{"compound": "BeCuP", "space_group": "#129", "method": "r2SCAN meta-GGA", "shear modulus of elasticity [GPa]": 62, "Young's modulus [GPa]": 160}
{"compound": "Cs3BS3", "space_group": "P21/c", "method": "r2SCAN meta-GGA", "shear modulus of elasticity [GPa]": 6, "Young's modulus [GPa]": 16}
{"compound": "Co2HfSi2", "space_group": "#139", "method": "r2SCAN meta-GGA", "shear modulus of elasticity [GPa]": 123, "Young's modulus [GPa]": 308}
{"compound": "RbNaLiTlF6", "space_group": "C2/c", "method": "r2SCAN meta-GGA", "shear modulus of elasticity [GPa]": 16, "Young's modulus [GPa]": 43}
{"compound": "AgCsTe", "space_group": "#198", "method": "r2SCAN meta-GGA", "shear modulus of elasticity [GPa]": 5, "Young's modulus [GPa]": 15}
{"compound": "ZnBeScAlO5", "space_group": "Pc", "method": "r2SCAN meta-GGA", "shear modulus of elasticity [GPa]": 89, "Young's modulus [GPa]": 232}
{"compound": "Sc2V2C3", "space_group": "C2/m", "method": "r2SCAN meta-GGA", "shear modulus of elasticity [GPa]": 128, "Young's modulus [GPa]": 307}
{"compound": "Hf8Ba7CsN16", "space_group": "#38", "method": "r2SCAN meta-GGA", "shear modulus of elasticity [GPa]": 40, "Young's modulus [GPa]": 107}
{"compound": "Zn3Y2", "space_group": "#63", "method": "r2SCAN meta-GGA", "shear modulus of elasticity [GPa]": 38, "Young's modulus [GPa]": 97}
{"compound": "Sc3ZrN", "space_group": "R3m", "method": "r2SCAN meta-GGA", "shear modulus of elasticity [GPa]": 52, "Young's modulus [GPa]": 131}
{"compound": "Co6WTi", "space_group": "#225", "method": "r2SCAN meta-GGA", "shear modulus of elasticity [GPa]": 97, "Young's modulus [GPa]": 258}
{"compound": "Cd10GdNaO8S4", "space_group": "#1", "method": "r2SCAN meta-GGA", "shear modulus of elasticity [GPa]": 13, "Young's modulus [GPa]": 38}